Simulation summary

[BEEF-vdW on rev-vdW-DF2 geometries] Pt(111) (clean surface), ordered monolayer of the carboxylic acid C13H23F3O2 (R-COOH → RCOO* + ½ H2, R = 12,12,12-trifluorododecyl), molecules packed at 5 per nm², 1 to a cell (remark: this kind of calculation missed its lab check; such changes were mostly too negative): coating-induced work function change = -0.12 eV
[DFT (r2SCAN)] In-Ga-Zn oxide (amorphous, 2:3:1 metal atomic ratio), O atom (bonded to 2 In, 1 Ga and 1 Zn; 2.69 Å from the defect) at an O vacancy holding one H (charge +1; as H on metal; the missing O was bonded to 3 In and 1 Ga; nearest metals In at 2.3 Å, In at 2.4 Å, Ga at 2.4 Å, In at 2.5 Å and Ga at 2.8 Å) (remark: not checked against measurements; a learned potential made the glass; without the cell's charged background, about 0.2 eV higher per unit of positive charge; with the core hole its sign may differ): ΔEB(O 1s, initial state) with respect to the pristine-film O average = -0.42 eV, initial-state chemical shift of the O 1s XPS binding energy from the same atom's defect-free value = 0.06 eV
[hybrid DFT (HSE06)] interstitial F near the interface of amorphous HfO2 on amorphous InGaZn4O7, 1.9 Å into the amorphous HfO2 from interface 1, bonded to 3 Hf at charge +1, bonded to 4 Hf at charge -1 (remark: one site in one model; shallow levels aren't counted; includes a wider rearrangement of the stack; the defect moves or rebonds away from this site): stable charge state at the a-InGaZn4O7 VBM = 1 e, equilibrium charge state at EF = EC in a-InGaZn4O7 = -1 e
[PBEsol on HSE06 geometries] Si(111)–Si3N4 interface, N vacancy (charge +1; 3.6 Å into the amorphous Si3N4 from the interface; nearest its centre are Si at 1.2 Å, Si at 1.4 Å and N at 2.1 Å) in a stack (remark: atoms' shifts narrowly missed their lab check; one small model of the interface; atoms move off their sites): defect-induced initial-state Si 2p binding-energy shift for one atom 3.2 Å from the defect center (higher-valued of 2 site types at that distance) = 0.44 eV, defect-induced initial-state ΔEB(Si 2p) for one atom at a distance of 3.5 Å from the defect center = 0.19 eV, defect-induced initial-state ΔEB(Si 2p) for one atom at a distance of 3.6 Å from the defect center = 0.48 eV
[transition-state theory on RPBE with r2SCAN+rVV10's prefactor] Ni monomer at an A step (square microfacet) on Re(0001) (remark: the same calculation in r2SCAN+rVV10 missed its lab check on barriers): adatom jump rate per path on the terrace at 25 °C = 3.7e+06 s⁻¹, adatom jump rate per path on the terrace at 100 °C = 6e+07 s⁻¹, adatom jump rate per path on the terrace at 250 °C = 1.4e+09 s⁻¹, adatom jump rate per path on the terrace at 400 °C = 8.4e+09 s⁻¹
[hybrid DFT (HSE06)] wurtzite GaN [P63mc], B on Ga's site next to interstitial F, charge 0, spin 1/2, about Cs symmetry, nucleus: Ga with 4 N at 1.92 to 1.95 Å, 1.92 Å from the atom with the most spin: ⁶⁹Ga quadrupole coupling constant = 26.4 MHz, electric field gradient asymmetry parameter = 0.00, integrated spin magnetization in the atom's Voronoi volume = 0.005 electrons, s-orbital spin population in the atom's PAW sphere = -0.002 electrons, net p-electron spin within the atom's projector augmented-wave sphere = -0.004 electrons, Nd↑ − Nd↓ in the atom's PAW sphere = 0.008 electrons
[HSE06 (relaxed in HSE06)] F on O's site in amorphous In-Ga oxide (In:Ga = 3:1), at an O site originally bonded to Ga at 1.95 Å, In at 2.14 Å, In at 2.26 Å, In at 2.45 Å (remark: a learned potential made the glass; not checked against measurements; one site in one model; includes a lasting rearrangement of the glass): Fermi level, counted upwards from the conduction band minimum, at which the ion takes two electrons and parts into a neutral O vacancy and a distant ion (charge +1) = 0.92 eV
[r2SCAN+rVV10] a bilayer of GaSe-type Ga2SSe (S-Ga-Ga-Se from the bottom) on HfS2 in AbC BccB stacking, sites lettered from the bottom, anions in capitals, strained to a common lattice (remark: not checked against measurements): valence band edge Ev relative to the upper vacuum level (at fractional position 0.17 along the line from Γ to K) = -6.095 eV, layer 1 contribution to the VBM (layers counted from the bottom) = 11 %, layer 2 contribution to the VBM (layers counted from the bottom) = 89 %, EC(M) − E_vac,top = -4.874 eV, contribution of layer 1 from the bottom to the conduction band minimum = 99 %, contribution of layer 2 from the bottom to the conduction band minimum = 1 %
[harmonic transition-state theory on RPBE//rev-vdW-DF2] reaction Rh(acac)(cod)* → Rh(acac)* + cod* on Rh(111) precovered with 15.9 Zn per nm², 1.57 nm² cell, acac: acetylacetonate, cod: 1,5-cyclooctadiene (remark: only an estimate, as no saddle converged; may be too fast, as any rise to the separated fragments isn't counted): log10 of the reaction probability per incident gas molecule at 300 °C = -27.4
[r2SCAN+rVV10 + harmonic transition-state theory on rescaled rev-vdW-DF2 geometries and vibrations] inward hopping of O at the W (100) facet, 1.2 oxygen atoms nm⁻², surface to subsurface (depth ≤ 2.15 Å), most stable site in each region (remark: the same calculation in rev-vdW-DF2 missed its lab check): decadic logarithm of the 200 °C rate coefficient in s⁻¹ = -41.1, decadic logarithm of the 300 °C rate coefficient in s⁻¹ = -31.8, decadic logarithm of the 400 °C rate coefficient in s⁻¹ = -25.2
[LAK on r2SCAN geometries] amorphous In-Ga-Zn oxide (In:Ga:Zn = 2:1:3), Zn atom (bonded to 4 O; 3.62 Å from the defect) at an O vacancy holding one H (charge -1; as H on metal; the missing O was bonded to 2 In and 2 Zn; nearest metals Zn at 1.8 Å, Zn at 1.9 Å, In at 2.4 Å, In at 3.1 Å and Zn at 3.5 Å) (remark: such values missed their lab check; a learned potential made the glass; the structure isn't a minimum in HSE06; it may ionize in a larger cell; metals trap two of the electrons, and in HSE06 such forms are almost never as stable as charge +1): ⁶⁷Zn NMR quadrupolar coupling parameter C_Q = 20.3 MHz
[HSE06-D3(BJ) on r2SCAN+rVV10 geometries] a bilayer of GaSe-type GaInS2 (S-Ga-In-S from the bottom) on ZrS2 sliding from AbC AbbA to AbC BccB stacking, sites lettered from the bottom, anions in capitals, strained to a common lattice (remark: not checked against measurements): change in the electrostatic potential step (top vacuum minus bottom vacuum) = 2.7 mV, half the magnitude of the change in 2D out-of-plane polarization on switching = 0.012 pC/m
[DFT (r2SCAN)] amorphous ternary oxide containing indium and zinc in a mole ratio of 1 to 3, O atom (bonded to 2 In and 2 Zn; 3.27 Å from the defect) at an O vacancy with one H 4.1 Å away (charge -1; as H on metal; the missing O was bonded to 1 In and 3 Zn; the metals nearest to the vacant site are In at 1.4 Å, Zn at 1.8 Å, Zn at 2.1 Å, Zn at 2.7 Å and Zn at 3.3 Å) (remark: such values missed their lab check; a learned potential made the glass; it may ionize in a larger cell; metals trap two of the electrons, and in HSE06 such forms are almost never as stable as charge +1): nuclear quadrupole coupling constant C_Q of ¹⁷O = 2.69 MHz, quadrupolar asymmetry parameter ηQ = 0.79
[ωB97X-D3(BJ)] gaseous LaCp2Br, name: bromobis(cyclopentadienyl)lanthanum: E_ZPE = 4.600 eV
[rev-vdW-DF2] reaction Ti(CH3)2Cp2* → Ti(CH3)2(Cp)* + (Cp)* on N/Ti-terminated TiN(100) (remark: DFT didn't follow the whole path): stretched Ti-C bond length in the TS geometry (bond breaking) = 2.35 Å, absolute value of the transition-state imaginary frequency, frozen slab = 59 cm-1, net QTAIM charge on the adsorbate in the transition state = -0.40 e, E_ZPE(TS) − E_ZPE(IS) = -0.09 eV
[PBEsol ΔSCF on HSE06 geometries] monoclinic HfO2(001) slab supported on non-crystalline SiO2, Hf atom (bonded to 6 O at 2.02 to 2.24 Å; 2.1 Å from the defect's centre; 4.0 Å into the monoclinic HfO2 from the interface) at an O vacancy (charge -1; spin moment 1 μB; 2.5 Å into the monoclinic HfO2 from the interface) in a stack (remark: atoms' shifts narrowly missed their lab check; one small model of the interface; includes a move of the unpaired electrons, which photoemission may not show; the frozen core made Hf's shifts 21% too large in test molecules): total minus initial-state Hf 4f binding-energy shift, both referenced to the average inside monoclinic HfO2 without the defect = -0.61 eV
[HSE06 (partly with r2SCAN force constants) + T-matrix] α-Al2O3, Co_Al defect, net charge: -1, number of unpaired electrons: 3 (remark: not checked against measurements; the defect's scattering is probably a little low; a charged defect's resonance can depend on the cell's size; leaves out scattering by the defect's spin or reorientation): first (lowest) phonon-scattering resonance frequency, from phase shifts, whether sharp or broad = 5.6 THz
[DD-r2SCAN] beta-Ga2O3 [C2/m], K_Ga defect, Ga site type: 6 × O at mean 2.00 Å, spin polarization 1 μB at q = -1 and 0 μB at q = -2 (remark: one charge is never the lowest (negative U); such values missed their lab check): vertical photoluminescence energy for electron capture at charge -1 = 1.78 eV, vertical photoionization energy for electron emission from charge state -2 = 4.40 eV
[DFT (r2SCAN)] In-Ga-Zn oxide (amorphous, 4:1:1 metal atomic ratio), interstitial H (charge +1) (remark: not checked against measurements; a learned potential made the glass; without the cell's charged background, about 0.2 eV higher per unit of positive charge; with the core hole its sign may differ; some sites aren't minima in HSE06; some sites include a lasting rearrangement of the glass): initial-state O 1s binding energy shift (averaged over non-hydroxyl O within 4 Å of the defect, relative to the same atoms in the defect-free structure, mean of 30 sites) = 0.09 eV, lowest of 30 per-site averages of the initial-state O 1s XPS binding energy shift for non-hydroxyl oxygen within 4 Å of the defect, with respect to the same atoms in its absence = -0.12 eV, defect-induced change in the average initial-state 1s binding energy of the same non-hydroxyl oxygen atoms within 4 Å of the defect (maximum across 30 sites) = 0.27 eV
[DFT (r2SCAN)] hexagonal La2O3 [P-3m1], F on O's site next to a vacancy of O, in its lowest form at each charge (remark: the spin is unsure; the supercell may bias an open shell's anisotropy; not checked against measurements): gradient of formation energy against tensile biaxial strain, (001) plane, charge -3, p-type limit (EF at VBM) = -316 meV/%, strain derivative of the defect formation energy for uniaxial stress along [100] (tensile strain positive), charge state -3, EF at the VBM, minimum over defect orientations = -72 meV/%, max. dE_f/dε over orientations (uniaxial stress ∥ [100], tensile ε > 0, q = -3, EF = E_VBM) = -45 meV/%
[PBEsol on HSE06 geometries] zinc-blende GaP [F-43m], N on P's site next to a vacancy of Ga, charge -1, spin 1, about C3v symmetry, nucleus: P with 3 Ga at 2.34 to 2.36 Å, with the most spin, mean of 3 alike: integrated spin magnetization in the atom's Voronoi volume = 0.375 electrons
[RPBE ΔSCF on r2SCAN+rVV10 geometries] adsorbate-free Mo (110) facet, C atom (bonded to 3 H and Si) of intact adsorbed SiMeCl3, surface coverage 0.89 nm⁻² (remark: its lab check passed, but had no case like this; at best metastable, as a reacted form is lower): C 1s core-level binding energy relative to EF (calibrated against one experimental peak) = 284.99 eV
[ωB97X-D3(BJ)] gas-phase reaction AlF2I + HI → AlFI2 + HF: entropy of reaction at 298 K and 1 bar = -3.8 J/(mol K), ZPE correction to ΔH_rxn = 6.1 kJ/mol
[r2SCAN ΔSCF on r2SCAN+rVV10 geometries] fluorinated monoclinic HfO2(-111) with a surface F density of 18.3 × 10¹⁴ cm⁻², surface F atom (bonded to Hf; 0.5 Å below the adsorbate-free surface's top heavy atom) beside intact adsorbed ClF3, surface coverage 0.76 nm⁻² (remark: its lab check passed, but had no case like this; the surface is metastable, as it has a lower form; partly dissociated, with a bond stretched by over 18%; a bond of the surface opens): binding energy Eb of the fluorine 1s level with respect to the vacuum level of the surface without adsorbates (calibrated to one measured line) = 691.17 eV